DFT results

[HISS+SOC] Sc3SeO2 (Immm): density of states within about 0.2 eV of the Fermi level = 0.457 states/eV per atom
[PBEsol on HSE06 bands + SOC] HfSnO4 (Cmmm): electron mobility at 300 K (mean over directions) = 187.4 cm²/(V s), electron mobility at 300 K (in the strained plane, on average) = 188.5 cm²/(V s), electron mobility at 300 K (normal to the strained plane) = 185.2 cm²/(V s)
[r2SCAN+D3(BJ)] Y2OS2 (Ibam): mean electronic relative permittivity = 5.763, long-wavelength refractive index (mean over directions) = 2.401
[BEEF-vdW] YVIr2Al (I-4m2): volume = 18.1 Å³ per atom
[PET-OMAD-S (machine-learned potential)] Ti2Sn (I4/mmm) (remark: without LO-TO splitting): top optical phonon = 266 cm⁻¹
[DFT-r2SCAN] InGa3PSb2As (Pmm2), -2% uniaxial strain along [001]: energy relative to the unstrained cell = 2.232 meV/atom, uniaxial stress, positive in tension = -1.324 GPa
[r2SCAN+SOC] SrPt2ZnMg (I-4m2): volume = 20.4 Å³ per atom
[DFT-PBEsol] Ba2YK5S6 (C2/m): energy of formation = -1.44 eV per atom
[DFT-PBEsol] LiC2S2 (C2/m): calculated band gap = 0.76 eV
[DFT-PBEsol] Pt3Rh (Pm-3m), at 6 GPa: volume = 14.4 Å³ per atom
[TPSS] YNbN2 (P6_3/mmc): density of states within about 0.2 eV of the Fermi level = 0.015 states/eV per atom
[DFT-HSE06] HgF2 (Pnma), +3% uniaxial strain along [100], other dimensions held: calculated band gap = 2.71 eV